Computed values

* pristine Co(0001), surface Co atom (bonded to 9 Co, and to 2 C of the adsorbate; 0.1 Å above the adsorbate-free surface's top heavy atom; one of 3 alike) beside intact adsorbed thiophene, areal coverage of 1.19 per square nanometer: r2SCAN+rVV10 (remark: at best metastable, as a reacted form is lower) min. Co-Co bond distance 2.41 Å, maximum bond distance r_max(Co–Co) 2.64 Å, distance from Co to the nearest C atom of the adsorbate 1.99 Å, longest Co–C bond length to the adsorbate 2.18 Å